{"formula": "tetragonal Cu3Ga3Se8Si", "sg": "P-4", "xc": "r2SCAN", "elastic stiffness constant C16 [GPa]": 0.2}
{"formula": "rhombohedral Al2Mg2Pt3", "sg": "R-3m", "xc": "r2SCAN", "reflectance at a wavelength of 450 nm [%]": 54, "reflectance at a wavelength of 550 nm [%]": 65, "reflectance at a wavelength of 633 nm [%]": 63, "reflectance at a wavelength of 650 nm [%]": 63}
{"formula": "orthorhombic Ga4Ru3Y2", "sg": "Fmmm", "xc": "r2SCAN", "Drude plasma energy ħΩ_p [eV]": 3.27, "rms band velocity at the Fermi level [×10⁵ m/s]": 3.65, "ρ_0λ product [×10⁻¹⁶ Ω m²]": 18.0, "minimum plasma energy ħω_p [eV]": 2.75, "plasma frequency along the direction where it is highest [eV]": 3.67, "ρ × λ (best axis) [×10⁻¹⁶ Ω m²]": 15.4}
{"formula": "orthorhombic AgBaScTe3", "sg": "Cmcm", "xc": "r2SCAN+rVV10", "calculated band-gap energy [eV]": 0.64}
{"formula": "tetragonal Al2PdRu", "sg": "P4/mmm", "xc": "r2SCAN", "ratio of absorption cross-section to particle volume for a small sphere suspended in water at wavelengths of 400 to 700 nm [μm²/μm³]": 20, "ratio of absorption cross-section to particle volume for a small sphere suspended in water at wavelengths of 700 to 1350 nm [μm²/μm³]": 7.9}
{"formula": "hexagonal Ca3P2Zn4", "sg": "P-62m", "xc": "r2SCAN", "absorptive part of the interband relative permittivity at 3 eV": 27, "absorptive part of the interband relative permittivity at 5 eV": 6.6}
{"formula": "tetragonal ordered ScAs0.2P0.8", "sg": "I4/m", "xc": "r2SCAN", "Sc–P nearest-neighbor distance [Å]": 2.64, "Sc–As nearest-neighbor distance [Å]": 2.68}
{"formula": "rhombohedral K4La3NpSe8", "sg": "R-3m", "xc": "HSE06", "calculated band-gap energy [eV]": 2.05}
{"formula": "hexagonal AlSb3Zr5", "sg": "P63/mcm", "xc": "r2SCAN", "Al-site V_zz [×10²¹ V/m²]": 0.86, "EFG asymmetry parameter η at the Al site": 0.00, "unsigned quadrupole coupling constant (QCC) of Al [MHz]": 3.04, "frequency of the uppermost Al NQR line [MHz]": 0.911, "Sb-site V_zz [×10²¹ V/m²]": -6.42, "EFG asymmetry parameter η at the Sb site": 0.37}
{"formula": "monoclinic Ag2BaF6", "sg": "C2/c", "xc": "r2SCAN", "mean atomic spin moment of silver including its induced spin density [μ_B]": 1}
{"formula": "trigonal ordered Zr0.25Ti0.75Sb0.5As0.5", "sg": "P3m1", "xc": "r2SCAN", "bare conduction-electron plasma energy E_p [eV]": 2.17, "unscreened plasma energy (minimum over polarisation directions) [eV]": 1.83, "lowest bulk plasmon energy [eV]": 18.13, "total solar absorptance of an opaque surface [%]": 48, "T_vis of a 10 nm film [%]": 27, "width of the hyperbolic frequency range [eV]": 0.00}
{"formula": "orthorhombic Br5ClMoRb2", "sg": "Fmm2", "xc": "r2SCAN+U+rVV10", "Mo–Cl nearest-neighbor distance [Å]": 2.38, "Mo–Br nearest-neighbor distance [Å]": 2.53, "Rb–Br nearest-neighbor distance [Å]": 3.59}
{"formula": "rhombohedral AsCaLaTe", "sg": "R3m", "xc": "r2SCAN+rVV10", "La–As nearest-neighbor distance [Å]": 3.00, "Ca–As nearest-neighbor distance [Å]": 3.05, "Ca–Te nearest-neighbor distance [Å]": 3.20}
{"formula": "cubic Rh3Si7", "sg": "Im-3m", "xc": "r2SCAN", "absorptive part of the interband relative permittivity at 3 eV": 29, "absorptive part of the interband relative permittivity at 5 eV": 15}
{"formula": "orthorhombic AsCa2MgSb", "sg": "Cmc21", "xc": "r2SCAN+rVV10 shifted to the HSE06 gap", "refractive index n_a at 589 nm": 3.39, "RI at 589 nm (along b)": 3.63, "n (E ∥ c, λ = 589 nm)": 3.55}
{"formula": "Mg2Co5B4", "sg": "Fmmm", "xc": "r2SCAN", "Co-3d N(E_F) per eV per Co atom": 0.39, "B-2p N(E_F) per eV per B atom": 0.082}
{"formula": "rhombohedral Ni2PdSn4", "sg": "R-3m", "xc": "r2SCAN", "Re(ε) at 633 nm": 1.4, "imaginary relative permittivity (2nk) at 633 nm": 21}
{"formula": "monoclinic Ag3Ba2In", "sg": "Cm", "xc": "r2SCAN", "modulus of rigidity [GPa]": 12.4, "Young's modulus of elasticity [GPa]": 33.2, "Poisson coefficient": 0.34, "crystallographic density D_x [g/cc]": 6.75, "bulk modulus (K) [GPa]": 33.0, "A^U": 0.58}
{"formula": "triclinic F8MoSn2Tl", "sg": "P-1", "xc": "r2SCAN+U shifted to the HSE06 gap", "photon energy hν at the 1 per micron onset of direct absorption [eV]": 3.11, "calculated blueshift of the absorption onset from the bandgap [eV]": 0.42, "photon energy hν at the 10 per micron onset of direct absorption [eV]": 3.77, "optical absorption coefficient for vertical transitions at a wavelength of 589 nm [per μm]": 0.00, "ideal solar cell efficiency for a 0.5 μm thick absorber with direct absorption only [%]": 3.0}
{"formula": "orthorhombic AlP3Si", "sg": "Pnma", "xc": "r2SCAN", "Al-site V_zz [×10²¹ V/m²]": -1.95, "EFG asymmetry parameter η at the Al site": 0.51, "unsigned quadrupole coupling constant (QCC) of Al [MHz]": 6.93, "frequency of the uppermost Al NQR line [MHz]": 1.98, "Si-site V_zz [×10²¹ V/m²]": 0.49, "EFG asymmetry parameter η at the Si site": 0.66}
{"formula": "rhombohedral Ir3La2Si", "sg": "R-3m", "xc": "r2SCAN", "formation energy per atom [eV atom⁻¹]": -0.87}
{"formula": "Rb3Tm(BO3)2", "sg": "P-3m1", "xc": "r2SCAN", "B–O nearest-neighbor distance [Å]": 1.39, "Tm–O nearest-neighbor distance [Å]": 2.24, "Rb–O nearest-neighbor distance [Å]": 2.83}
{"formula": "monoclinic Ba6Co6FO16", "sg": "Cm", "xc": "HSE06", "calculated lowest direct bandgap [eV]": 2.00}
{"formula": "rhombohedral ordered Cs0.5Li0.5PbBr3", "sg": "R3", "xc": "r2SCAN shifted to the HSE06 gap + SOC", "long-wavelength limit of the optical refractive index n_∞": 2.11, "high-frequency dielectric constant ε_∞": 4.44, "589 nm refractive index": 2.30, "long-wavelength birefringence": 0.025, "birefringence at 589 nm": 0.045, "photon energy hν at the 1 per micron onset of direct absorption [eV]": 2.41}